DFT results

We ran PET-OMAD-S (machine-learned potential) on CuBSSe in Cc, #9 and found that its formation energy per atom is -0.3 eV/atom. When Nb2Si2CGe3 in Cmm2 is calculated with PBEsol, the formation energy per atom is 0.2 eV/atom.